DFT results

scalar-relativistic ωB97M-V gives an isolated system of one neutral gallium atom and one neutral yttrium atom (lowest-lying state found, measured from the free-atom dissociation limit) (remark: not checked against measurements) a pair interaction energy at an interatomic distance of 1.3 Å of 41.02 eV, a pair interaction energy at an interatomic distance of 1.4 Å of 27.51 eV, a pair interaction energy at an interatomic distance of 1.5 Å of 18.54 eV, a pair interaction energy at an interatomic distance of 1.6 Å of 12.54 eV, a pair interaction energy at an interatomic distance of 1.8 Å of 5.702 eV and a pair interaction energy at an interatomic distance of 2 Å of 2.313 eV. r2SCAN+rVV10 predicts that Hf$_{0.5}$Zr$_{0.5}$O$_{2}$:Ta,N (P21/c monoclinic) with 6.25% cation-site Ta and 3.12% anion-site N (no applied stress, one SQS realization with cell contents Hf$_{15}$Zr$_{15}$Ta$_{2}$O$_{62}$N$_{2}$) has an effective coordination number of Ta of 6.5, a mean bond distance of Ta to its bonded neighbours of 2.059 Å, an effective coordination number of Hf of 6.7, a mean bond distance of Hf to its bonded neighbours of 2.128 Å, an effective coordination number of Zr of 6.7 and a mean bond distance of Zr to its bonded neighbours of 2.141 Å.